According to DFT (PBEsol), GaCuAu4 (space group Cmmm) has a K_0 of 159 GPa.
At the PET-OMat-S (machine-learned potential) level, Co4Pt3Ni3 (space group P3m1) shows a K_0 of 207 GPa.
At the MACE-MPA-0 (machine-learned potential) level, ZnCo4Zr2Y (space group R-3m) (remark: doubtful: it relaxed to a cell whose proportions differ from the given one's by over 8%) shows a K_0 of 117 GPa.
At the MACE-MPA-0 (machine-learned potential) level, PdTiS2 (space group P-6m2) shows a K_0 of 80 GPa.
According to MACE-MPA-0 (machine-learned potential), Ti6PdPt (space group Pm-3) has a K_0 of 168 GPa.
According to DFT (PBEsol), C49 HfGe2 has a K_0 of 125 GPa.
At the MACE-MPA-0 (machine-learned potential) level, Sb (space group Pm-3m) shows a K_0 of 47 GPa. As measured, Sb (R-3m) has a bulk modulus of 40.4 GPa (piston-cylinder compression).
At the PET-OMat-S (machine-learned potential) level, Si2CAs4 (space group Aea2) shows a K_0 of 24 GPa.